Calculations on a neutral P antisite on the As site (PAs) (site 3 of 5) in monoclinic Al₅In₂P₂As₅ (Cm) (42-atom cell, chemical potentials of the pure elements) with r2SCAN+SOC yield an energy of formation of -0.13 eV.